| Compound | System | Theory | Remark | Ionisation energy [eV] |
|---|---|---|---|---|
| ordered SnSe$_{0.5}$Te$_{0.5}$ | two-dimensional crystal, under an in-plane biaxial strain of -2.4% | GGA-PBEsol | - | 3.79 |
| Sb$_2$S$_3$ | two-dimensional crystal, +0.8% uniaxial strain along the shortest lattice vector | TPSS | - | 5.56 |
| Ge2SeTe | sheet | HSE | - | 4.58 |
| USbAsO$_6$ | two-dimensional crystal, under an in-plane biaxial strain of +1% | r²SCAN | doubtful | 6.57 |
| Sn$_3$S$_4$Se$_2$ | two-dimensional crystal | r²SCAN | - | 6.52 |
| GdI3 | sheet | HISS | - | 6.71 |
| MgCl$_2$ | two-dimensional crystal, under an in-plane biaxial strain of -0.5% | r²SCAN | - | 8.62 |
| CoCrS$_2$Br$_2$ | two-dimensional crystal, +2% uniaxial strain along the shortest lattice vector | LDA | - | 5.75 |
| SnMoS$_4$ | two-dimensional crystal, under an in-plane biaxial strain of +1.6% | GGA-PBEsol | - | 5.96 |
| TiSn$_3$Se$_8$ | two-dimensional crystal | MS0 | - | 5.99 |
| PbFBr | sheet | r²SCAN | - | 7.45 |
| HfO$_2$ | two-dimensional crystal | LDA | - | 8.24 |
| PuI$_3$ | two-dimensional crystal | r²SCAN | - | 5.64 |
| As4S3Te3 | sheet | LDA | doubtful | 5.78 |
| PtSeTe | two-dimensional crystal | HSE | doubtful: this k-mesh is coarse for a metal | 5.68 |
| SnGeBi$_4$Se$_8$ | two-dimensional crystal | r²SCAN+D3(BJ) | doubtful | 5.79 |
| ordered SnSe$_{0.75}$Te$_{0.25}$ | two-dimensional crystal | LDA | - | 4.36 |
| CdSnSeTe | sheet, +2% biaxial strain in its plane | LDA | doubtful | 5.05 |
| AgF | two-dimensional crystal, under an in-plane biaxial strain of -2% | HSE | - | 7.29 |
| GeBiSbSe$_4$ | two-dimensional crystal | r²SCAN | - | 5.55 |
| Hf2S3Se | sheet | r²SCAN | - | 6.38 |
| GeBiSbTe₄ | 2D slab, under an in-plane biaxial strain of +2.4% | HLE17 | doubtful | 6.60 |
| GaB3N2P2 | sheet, -1% uniaxial strain in its plane, at right angles to a shortest lattice vector | r²SCAN | - | 5.33 |
| ordered PbSe$_{0.75}$Te$_{0.25}$ | two-dimensional crystal | GGA-PBEsol | doubtful | 4.36 |
| Ge$_2$Bi$_2$Se$_5$ | two-dimensional crystal | sX-LDA | - | 6.07 |
| Ge$_2$Bi$_2$S$_5$ | two-dimensional crystal, lattice parameters set to Ge$_2$Bi$_2$Se$_5$ values | revTPSS | - | 5.99 |
| ordered Sb$_2$S$_{1.5}$Se$_{1.5}$ | two-dimensional crystal, under an in-plane biaxial strain of +1% | r²SCAN | doubtful | 5.71 |
| InTe | two-dimensional crystal | HSE06@PBE | - | 5.76 |
| InGaSSe | two-dimensional crystal, under an in-plane biaxial strain of -0.75% | WC | - | 5.38 |
| NpI3 | sheet | PBEsol+SOC | - | 4.50 |
| AmOI | sheet | HSE | - | 6.73 |
| ZnCl$_2$ | two-dimensional crystal | PBEsol+U | - | 7.83 |